DFT results

Formula; Symmetry; Case; Functional; Remark; Result
rutile germanium dioxide; -; gallium atom occupying a germanium lattice site; r²SCAN, against HSE06's band edges; -; "dopant acceptor level above the valence-band top 0.66 eV; defect's deepest level, from the nearer band edge 0.66 eV"
hexagonal Al₃MgZr₁₂; P6̄m2, #187; -; r2SCAN meta-GGA; -; net magnetic moment 0.00 μB per atom
tetragonal ordered Ga₀.₅Al₀.₅Te; I4/mcm, #140; -; r²SCAN+rVV10; -; volume 28.2 Å³ per atom
(100)-oriented tetragonal BeHgO₄Si surface; I4̄, #82; -; r2SCAN meta-GGA; may be polar; surface energy 1.95 J/m²
(010)-oriented orthorhombic ordered Mg₀.₂Zn₀.₈O surface; Pna2₁, #33; slab: large; the study of adsorption in HSE06+D4 (starting from r²SCAN's structures); -; adsorption energy of OH by HSE06+D4 1.94 eV
hexagonal H₆SiC₂P₂O₆; P6₃, #173; -; r²SCAN+rVV10; -; "barrier to sliding 0.20 meV/Å²; barrier to sliding, at the harder gap if there are two 0.20 meV/Å²"
(122)-oriented triclinic Ca₃O₈Ta₂ surface; P1̄, #2; -; r2SCAN meta-GGA; -; surface energy 0.93 J/m²
tetragonal As₄CsPd₄Rh₄Zn₂; P4/mmm, #123; -; optB86b-vdW; -; "density 8.57 g/cm³; energy above competing phases 48 meV/atom; states at Fermi level 0.42 per eV per atom"
orthorhombic ZrCl₄ (zirconium tetrachloride); P2₁2₁2, #18; -; r²SCAN+rVV10; -; "mean surface energy of the equilibrium shape 0.18 J/m²; share of the equilibrium shape on its main form of face 39 %; flatness of the equilibrium shape 1.89; elongation of the equilibrium shape 1.25; sphericity of the equilibrium shape 0.85; formation energy of a 5 nm particle -2.084 eV per atom"
NaCa4Ag2Te6; P-3m1; -; r2SCAN meta-GGA; -; bulk modulus 34 GPa
NaHf3N4; P63/mmc; -; r2SCAN meta-GGA; -; "density 10.35 g/cm³; energy above competing phases 50 meV/atom; cohesive energy 6.59 eV/atom"
hexagonal Ru₆SiW; P6̄m2, #187; -; r2SCAN meta-GGA; -; "largest atomic moment 0.32 μB; magnetisation 0.18 T; size of the spin polarisation at Fermi level 28 %; lead of parallel spins over the best other order 5 meV per magnetic atom"